DFT results

KFeIO₆ (P312, #149)
functional: DFT (r2SCAN)
electric field gradient V_zz at K: -2.56 ×10²¹ V/m²
η of the EFG at K: 0.02
magnitude of e²qQ/h at the K site: 3.73 MHz
frequency of the uppermost K NQR line: 1.87 MHz
electric field gradient V_zz at Fe: -14.1 ×10²¹ V/m²
η of the EFG at Fe: 0.14

Y₄Pd₂In₅ intermetallic (P2/m, #10)
functional: DFT (r2SCAN)
electric field gradient V_zz at Pd: 13.7 ×10²¹ V/m²
η of the EFG at Pd: 0.10
magnitude of e²qQ/h at the Pd site: 219 MHz
frequency of the uppermost Pd NQR line: 65.7 MHz

TiPd₆Al₅ intermetallic (Immm, #71)
functional: DFT (r2SCAN)
electric field gradient V_zz at Ti: 0.91 ×10²¹ V/m²
η of the EFG at Ti: 0.29
magnitude of e²qQ/h at the Ti site: 5.41 MHz
frequency of the uppermost Ti NQR line: 1.15 MHz

NiRh₃Ir₃ intermetallic (P6₃/m, #176)
functional: DFT (r2SCAN)
electric field gradient V_zz at Ni: 0.29 ×10²¹ V/m²
η of the EFG at Ni: 0.00
magnitude of e²qQ/h at the Ni site: 1.15 MHz
frequency of the uppermost Ni NQR line: 0.574 MHz
electric field gradient V_zz at Rh: -0.75 ×10²¹ V/m²
η of the EFG at Rh: 0.13

Sr₆Pd₂Pt intermetallic (Pnnm, #58)
functional: DFT (r2SCAN)
electric field gradient V_zz at Pd: -0.97 ×10²¹ V/m²
η of the EFG at Pd: 0.02
magnitude of e²qQ/h at the Pd site: 15.4 MHz
frequency of the uppermost Pd NQR line: 4.63 MHz

Mg3Rh3Zn (Cmmm)
functional: DFT (r2SCAN)
electric field gradient V_zz at Zn: 3.97 ×10²¹ V/m²
η of the EFG at Zn: 0.68
magnitude of e²qQ/h at the Zn site: 11.7 MHz
frequency of the uppermost Zn NQR line: 3.27 MHz

CsTl₂RhF₆ (cesium thallium rhodium fluoride) (P2₁/c, #14)
functional: DFT (r2SCAN)
electric field gradient V_zz at Cs: -11.1 ×10²¹ V/m²
η of the EFG at Cs: 0.27
magnitude of e²qQ/h at the Cs site: 0.920 MHz
frequency of the uppermost Cs NQR line: 0.196 MHz
electric field gradient V_zz at Tl: -4.96 ×10²¹ V/m²
η of the EFG at Tl: 0.31

Ag₃F₄ (silver fluoride) (I-42d, #122)
functional: DFT (r2SCAN)
electric field gradient V_zz at F: 7.96 ×10²¹ V/m²
η of the EFG at F: 0.50

Sr₃Ag₂Al₇ intermetallic (R-3m, #166)
functional: DFT (r2SCAN)
electric field gradient V_zz at Ag: -5.00 ×10²¹ V/m²
η of the EFG at Ag: 0.00

CsCdPuCl6 (Imma)
functional: r2SCAN+U
electric field gradient V_zz at Cs: -3.69 ×10²¹ V/m²
η of the EFG at Cs: 0.69
magnitude of e²qQ/h at the Cs site: 0.306 MHz
frequency of the uppermost Cs NQR line: 0.062 MHz
electric field gradient V_zz at Cd: -7.27 ×10²¹ V/m²
η of the EFG at Cd: 0.06

Sr₂MgPd₃Sb₄ (strontium magnesium palladium antimonide) (P-4m2, #115)
functional: DFT (r2SCAN)
electric field gradient V_zz at Sr: 2.50 ×10²¹ V/m²
η of the EFG at Sr: 0.16
magnitude of e²qQ/h at the Sr site: 18.4 MHz
frequency of the uppermost Sr NQR line: 3.07 MHz
electric field gradient V_zz at Mg: -0.27 ×10²¹ V/m²
η of the EFG at Mg: 0.00

Ru₂MoSi (ruthenium molybdenum silicide) (P4/mmm, #123)
functional: DFT (r2SCAN)
electric field gradient V_zz at Ru: 1.44 ×10²¹ V/m²
η of the EFG at Ru: 0.00
magnitude of e²qQ/h at the Ru site: 16.0 MHz
frequency of the uppermost Ru NQR line: 4.79 MHz
electric field gradient V_zz at Mo: 5.25 ×10²¹ V/m²
η of the EFG at Mo: 0.00

Hf3PdAl3 (Cmcm)
functional: DFT (r2SCAN)
electric field gradient V_zz at Pd: -7.33 ×10²¹ V/m²
η of the EFG at Pd: 0.56
magnitude of e²qQ/h at the Pd site: 117 MHz
frequency of the uppermost Pd NQR line: 33.3 MHz

Tl2Al2Sb2O7 (P-3m1)
functional: DFT (r2SCAN)
electric field gradient V_zz at Sb: -34.0 ×10²¹ V/m²
η of the EFG at Sb: 0.00
magnitude of e²qQ/h at the Sb site: 447 MHz
frequency of the uppermost Sb NQR line: 134 MHz

D019 Ti₃In
functional: DFT (r2SCAN)
electric field gradient V_zz at Ti: -2.00 ×10²¹ V/m²
η of the EFG at Ti: 0.13
magnitude of e²qQ/h at the Ti site: 11.9 MHz
frequency of the uppermost Ti NQR line: 2.55 MHz
electric field gradient V_zz at In: 1.32 ×10²¹ V/m²
η of the EFG at In: 0.00

Cs3Ag2HP4O14 (P-1)
functional: DFT (r2SCAN)
electric field gradient V_zz at Ag: 3.13 ×10²¹ V/m²
η of the EFG at Ag: 0.65
electric field gradient V_zz at H: 0.47 ×10²¹ V/m²
η of the EFG at H: 0.31
magnitude of e²qQ/h at the H site: 0.033 MHz
frequency of the uppermost H NQR line: 0.027 MHz